Computed values

Within LDA, anatase TiO2:Zn,Sb (4 Zn and 8 Sb at Ti sites, 12-formula-unit cell) (lowest arrangement found, stress-free, space group Cm, the ideal anatase cell's axes a ≤ b, single domain at 0 K and fixed strain) (remark: the same calculation in r2SCAN+rVV10 missed its lab check; the gap is narrow, which makes responses unsure) is found to have a ΔD/(ε0 ΔE) along b between E = ±1 MV/cm of 11.5, a ΔPb from 0 to 1 MV/cm (E ∥ b) of 0.93 μC/cm2 and an energy-storage density W at E = 1 MV/cm (E ∥ b) of 0.46 J/cm³.
Within LC-ωPBE-D3(BJ)/SMD//B3LYP-D4, the aqueous-phase reaction of HF plus HCl with the low-k SiCOH model cluster Si(CH3)(OH)2–OSi(OH)3 that breaks the Si–O bond (3 further explicit waters, etchant at 1 mol/L, its parts already together, associative path) (remark: this method missed its lab check; in ωB97M-V/SMD it lies below a neighboring minimum, so is no barrier from that side) is found to have a ΔG(isolated reactants → TS3) at 25 °C with Si-O bond breaking and H transfer in TS3 of 39.8 kJ/mol.
Zn_4 on graphene (lowest flat-lying form) was studied in r2SCAN+rVV10, where its closest Zn···Zn contact within the cluster equals 2.65 angstrom, its d_min to surface C equals 3.41 angstrom, its cluster net charge from Bader analysis equals 0.07 e, its net Hirshfeld spin moment of the cluster equals 0.0 Bohr magnetons and its cluster–support adhesion energy, E_adh (gas-phase cluster fixed in the adsorbed geometry as reference, positive for binding) equals 0.63 eV.
Within HISS, an O vacancy plus F close to the interface between monoclinic-phase HfO2(001) and amorphous SiO2 (0.2 Å into the monoclinic HfO2 from interface 1) (remark: one site in one model; the defect moves or rebonds away from this site; includes a wider rearrangement of the stack; its depth differs with its charge; not checked against measurements) is found to have a passivation reaction energy (negative if exothermic) exchanging atoms with F2 molecules (Fermi level at mid-gap of monoclinic HfO2) of -2.74 eV and a passivation reaction energy (negative if exothermic) from HF, releasing 1/2 H2 (Fermi level at mid-gap of monoclinic HfO2) of 0.30 eV.
Within r2SCAN, an O atom (bonded to 3 In and 1 Zn; 2.75 Å from the defect) at an O vacancy holding one H (charge +1; as H on metal; the missing O was bonded to 3 In and 1 Zn; nearest metals In at 2.1 Å, Zn at 2.4 Å, In at 2.6 Å, In at 2.7 Å and In at 3.0 Å) in amorphous indium zinc oxide with an atomic In:Zn ratio of 2:1 (remark: not checked against measurements; a learned potential made the glass; includes a lasting rearrangement of the glass; without the cell's charged background, about 0.2 eV higher per unit of positive charge; with the core hole its sign may differ) is found to have an O 1s binding energy shift in the initial-state approximation, relative to the O mean in the pristine film of 0.74 eV and an initial-state O 1s core-level shift (CLS) from the same atom's binding energy in the pristine structure of 0.35 eV.
An O atom (neighbours Ga at 1.88 Å (which has 5 O), Ga at 2.02 Å (6 O), In at 2.17 Å (6 O), In at 2.33 Å (6 O); 2.68 Å from the defect) at an O vacancy (charge +2; the missing O was bonded to 1 In and 2 Ga; nearest metals Ga at 2.1 Å, In at 2.1 Å, Ga at 2.2 Å, Ga at 2.6 Å and Ga at 3.4 Å) in amorphous In-Ga oxide (In:Ga = 1:2) (1 eV broadening, energy scale calibrated to ZnO's measured peak) was studied in LAK with a full core hole on r2SCAN geometries (remark: such values missed their lab check; a learned potential made the glass; includes a lasting rearrangement of the glass), where its leading-edge position of the O K-edge XAS at σ_abs = 0.25 Mb equals 532.21 eV, its center of mass of the O K-edge XAS spectrum between 528 and 548 eV equals 538.76 eV, its O K-edge XANES peak energy (peak 1 of 4) equals 534.9 eV, its O K-edge absorption peak energy (2nd of 4 peaks) equals 539.6 eV, its E_peak (O K-edge absorption, peak 3 of 4) equals 541.7 eV and its O K-edge XAS peak position (4th of 4 peaks) equals 546.9 eV.
The reaction Si-C + HCl → Si-Cl + H-C of one molecule with one Si-C bond in amorphous SiC:H dielectric whose H atomic fraction is 42% (represented by Si40C44H60) (at one 1.95 Å bond picked as typical, with the attacked Si bonded to 1 H and 3 C, and the leaving C to 4 Si at angles of 108°, 109° and 110° to the bond, in the product) was studied in r2SCAN+rVV10 (remark: the glass is a bond-switching model), where its distance between the attacked Si and the leaving C equals 3.44 angstrom, its separation between the Si under attack and the incoming molecule's Cl equals 2.09 angstrom, its distance between the Cl of the molecule and the transferred H equals 5.46 angstrom and its r(leaving C···transferred H) equals 1.10 angstrom.
Within r2SCAN+rVV10, ZrO2:S in the polar Pca21 orthorhombic phase, 1.56% anion-site substitution (stress-free, Zr32O63S cell, uniform polarization reversal with the polar and spacer layers swapping roles) (remark: the band's highest image may be no saddle) is found to have a cell volume per cation at the saddle point of 34.54 Å3 and a calculated band gap Eg (at the transition state) of 3.9 eV.
The recoil ejection of W from the surface of W(110), with half a layer of O in threefold hollows (2×1) (kick along the outward normal to the W atom, which has 10 W-W and 2 W-O bonds to the surface and lies 1.14 Å below the highest atom, 1.13 nm² cell at 0 K, one trajectory after a recoil of 14.23 eV) was studied in r2SCAN molecular dynamics, where its perpendicular kinetic energy E⊥ of W at 139.83 fs equals 1.49 eV, its perpendicular kinetic energy E⊥ of W at 184.65 fs equals 0.91 eV, its perpendicular kinetic energy E⊥ of W at 244.14 fs equals 0.57 eV and its perpendicular kinetic energy E⊥ of W at 313.14 fs equals 0.46 eV.
a single Au adatom at a close-packed step of Au(100) was studied in transition-state theory on RPBE with r2SCAN+rVV10's prefactor (remark: the same calculation in r2SCAN+rVV10 missed its lab check on barriers), where its Γ_hop per path on the terrace at 25 °C equals 20000 s⁻¹, its Γ_hop per path on the terrace at 100 °C equals 820000 s⁻¹, its Γ_hop per path on the terrace at 250 °C equals 5.7e+07 s⁻¹ and its Γ_hop per path on the terrace at 400 °C equals 6e+08 s⁻¹.
Within HSE06, the (N_O–Ga_Zr) defect complex in monoclinic ZrO2 (No. 14) (charge +3, spin 1/2, on the O site with 3 Zr at a mean 2.09 Å, about C1 symmetry, nucleus: O with 1 N at 1.35 Å and 2 Zr at 2.19 to 2.31 Å, 1.35 Å from the atom with the most spin) is found to have a ¹⁷O principal hyperfine coupling constant (smallest in magnitude) of 9.17 MHz, a ¹⁷O HFC principal value Aii (second largest in magnitude) of 11.6 MHz, a principal component of A(¹⁷O) with the largest absolute value of -55.9 MHz and a core-polarization contribution to the ¹⁷O isotropic hyperfine coupling constant of 15.7 MHz.
Within r2SCAN on HSE06 geometries, Y on Ge's site in alpha-quartz GeO2 (P3121) (charge +1, spin 1, about C1 symmetry, nucleus: O with 1 Ge at 1.71 Å and 1 Y at 2.07 Å, 2.78 Å from the atom with the most spin) (remark: a lower, rearranged state exists; the ground state is unsure) is found to have an eQV_zz/h at the ¹⁷O nucleus of -5.55 MHz and a spin density integrated over the atom's Voronoi cell of 0.062 electrons.